Al(Me-amd)(CH3)2 adsorbed on Al-terminated Ni2Al3(10-11), Me-amd: N,N'-dimethylacetamidinate by rev-vdW-DF2 → minimum bond length from adsorbed-species nitrogen to surface aluminum 2.01 Å, minimum bond length from adsorbed-species carbon to surface aluminum 2.05 Å, longest intra-adsorbate Al-C bond length 2.47 Å, Al–N bond distance in the adsorbate 1.98 Å, longest intra-adsorbate C-N bond length 1.56 Å, carbon–carbon bond length in the adsorbate 1.52 Å